Computed values

| compound | space group | case | functional | remark | result |
|---|---|---|---|---|---|
| Pt₃Rh | Pm-3m | pressure: 2 GPa | DFT-r2SCAN | - | softest optical mode frequency at q = 0 (negative if unstable) 128.5 1/cm |
| AlNbO₄ | I4₁md | strained +2.25% in shear between [001] and [100] | MACE-MPA-0 (machine-learned potential) | - | softest optical mode frequency at q = 0 (negative if unstable) 114.9 1/cm |
| ZnGa₂GeN₄ | I-42m | (001) plane strained biaxially by +1.5% | DFT-PBEsol | - | softest optical mode frequency at q = 0 (negative if unstable) 176.4 1/cm; average lattice thermal conductivity at 300 K 74.37 W/m·K; κph(300 K) perpendicular to the c axis 72.93 W/m·K; lattice thermal conductivity in the c direction at 300 K 77.24 W/m·K; κl,avg (300 K, no isotope scattering) 81.50 W/m·K |
| ThSe₂Cl₂ | C2/m | (001) plane strained biaxially by +3%, remaining dimensions unchanged | rVV10 | - | softest optical mode frequency at q = 0 (negative if unstable) 31.53 1/cm |
| AlB2-type ZrB2 | P6/mmm | -2.4% uniaxial strain along [1-100] | DFT-PBEsol | - | softest optical mode frequency at q = 0 (negative if unstable) 455.3 1/cm |
| SnWMoSe₆ | Cm | - | rVV10 | - | softest optical mode frequency at q = 0 (negative if unstable) 33.64 1/cm |
| CdNiC₂O₆ | R-3 | (0001) plane strained biaxially by +1% | DFT-HSE06 | - | softest optical mode frequency at q = 0 (negative if unstable) 136.9 1/cm |
| Ag₂InScO₄ | P-3m1 | - | MACE-MPA-0+D3(BJ) (machine-learned potential) | - | softest optical mode frequency at q = 0 (negative if unstable) 25.99 1/cm |
| ScCo₂B₂ | Fddd | - | SevenNet-l3i5 (machine-learned potential) | doubtful: it relaxed to a cell whose proportions differ from the given one's by over 8% | softest optical mode frequency at q = 0 (negative if unstable) 73.55 1/cm |
| Ta₃Ni | Pm-3n | - | PET-OMat-S (machine-learned potential) | - | softest optical mode frequency at q = 0 (negative if unstable) 82.54 1/cm |
| B₄AlSb₃As₂ | Imm2 | uniaxially strained by +2.25% along [001] | PET-MAD-S 1.6 (machine-learned potential) | - | softest optical mode frequency at q = 0 (negative if unstable) 78.91 1/cm |
| CdHg4Zn3Te8 | R3m | - | PET-OMat-S (machine-learned potential) | - | softest optical mode frequency at q = 0 (negative if unstable) 13.98 1/cm; average lattice thermal conductivity at 300 K 1.187 W/m·K; κph(300 K) perpendicular to the c axis 1.279 W/m·K; lattice thermal conductivity in the c direction at 300 K 1.002 W/m·K; κl,avg (300 K, no isotope scattering) 1.194 W/m·K |
| CoAuIn3 | P3m1 | - | DFT-PBEsol | - | softest optical mode frequency at q = 0 (negative if unstable) 70.80 1/cm; phonon-induced electrical resistivity parallel to the basal plane at 300 K 9.649 μΩ cm; phonon-limited resistivity along the c axis at 300 K 19.91 μΩ cm; electron-phonon coupling constant λ 0.158; electron mean free path (EMFP) at 300 K 17.06 nm |
| CsC2N2Br | R-3m | - | PET-MAD-S 1.6 (machine-learned potential) | - | softest optical mode frequency at q = 0 (negative if unstable) -89.18 1/cm |
| HgP₂ | P6₃/mmc | pressure: 2 GPa | vdW-DF | doubtful: it relaxed to a cell whose proportions differ from the given one's by over 8% | softest optical mode frequency at q = 0 (negative if unstable) 17.28 1/cm |
| YCuIn₅ | P4/mmm | - | DFT-HSE06 | - | softest optical mode frequency at q = 0 (negative if unstable) 63.93 1/cm |
| Cs₄SeS₅ | Cm | - | DFT-r2SCAN | - | softest optical mode frequency at q = 0 (negative if unstable) 30.32 1/cm; one-third of the trace of the high-frequency dielectric tensor 3.667; orientationally averaged refractive index in the long-wavelength limit 1.915 |
| B19 VPt | - | [001] axis strained by +4.5%, remaining dimensions unchanged | DFT-HSE06 | - | softest optical mode frequency at q = 0 (negative if unstable) -74.87 1/cm |
| NbOClBr₂ | C2 | uniaxially strained by -0.8% along [100] | r2SCAN+D3(BJ) | - | softest optical mode frequency at q = 0 (negative if unstable) 39.50 1/cm |
| Ga₃BAs₂Sb₂ | Pmm2 | - | DFT-PBEsol | - | softest optical mode frequency at q = 0 (negative if unstable) 48.65 1/cm |
| Al₂AsBi | C222 | - | PET-OMat-S (machine-learned potential) | - | softest optical mode frequency at q = 0 (negative if unstable) 51.94 1/cm; average lattice thermal conductivity at 300 K 12.23 W/m·K; κl,avg (300 K, no isotope scattering) 12.23 W/m·K |
| Sn2PtS4Se2 | C2/m | - | r2SCAN+D3(BJ) | - | softest optical mode frequency at q = 0 (negative if unstable) 56.84 1/cm |
| TlGaAlP₃ | P3m1 | - | MACE-MPA-0 (machine-learned potential) | - | softest optical mode frequency at q = 0 (negative if unstable) 48.08 1/cm |
| AuPS₂ | Pm | - | r2SCAN+D3(BJ) | - | softest optical mode frequency at q = 0 (negative if unstable) 103.8 1/cm |
| YRuIr | Imma | (001) plane strained biaxially by +3%, remaining dimensions unchanged | PET-OMAD-S (machine-learned potential) | - | softest optical mode frequency at q = 0 (negative if unstable) -40.41 1/cm |
| BeCd₃Se₂Te₂ | Pmm2 | constrained to the BeHg₃Se₂Te₂ lattice | DFT-PBEsol | - | softest optical mode frequency at q = 0 (negative if unstable) 30.41 1/cm |
| Y₂ZrN₃ | P-3m1 | - | DFT (LDA) | - | softest optical mode frequency at q = 0 (negative if unstable) 138.5 1/cm |
| K2RbPS4 | I-42m | - | DFT-r2SCAN | - | softest optical mode frequency at q = 0 (negative if unstable) 37.87 1/cm; one-third of the trace of the high-frequency dielectric tensor 3.054; orientationally averaged refractive index in the long-wavelength limit 1.748; double refraction (ne − no) -0.009 |
| Y₂AlSi₂ | Immm | (001) plane strained biaxially by -1% | HISS | - | softest optical mode frequency at q = 0 (negative if unstable) 164.4 1/cm |
| In₃Al₂P₂Sb₃ | R3m | - | GAM | - | softest optical mode frequency at q = 0 (negative if unstable) 29.27 1/cm |
| PtSnS | Pca2₁ | - | DFT-PBEsol | - | softest optical mode frequency at q = 0 (negative if unstable) 86.10 1/cm; average lattice thermal conductivity at 300 K 15.24 W/m·K; κl,avg (300 K, no isotope scattering) 15.93 W/m·K |
| Co₂AgSi₂ | P4/mbm | - | DFT-PBEsol | - | softest optical mode frequency at q = 0 (negative if unstable) 33.27 1/cm; phonon-induced electrical resistivity parallel to the basal plane at 300 K 12.50 μΩ cm; phonon-limited resistivity along the c axis at 300 K 13.56 μΩ cm; electron-phonon coupling constant λ 0.116; electron mean free path (EMFP) at 300 K 16.88 nm |